First-principles data

We ran PBEsol on HSE06 geometries on a Zr$_\text{Hf}$ center in monoclinic HfO$_{2}$ (charge -1, spin 1/2, about C1 symmetry, nucleus: Hf with 7 O at 2.05 to 2.25 Å, 5.77 Å from the atom with the most spin) (remark: hardly checked against measurements for such a metal; the orbital term is left out, and may be large; the isotropic part lacks core polarization) and found that its ¹⁷⁷Hf Fermi contact hyperfine interaction is 10.4 MHz and its axial hyperfine constant b of hafnium-177 with A∥ = a + 2b is -0.34 MHz.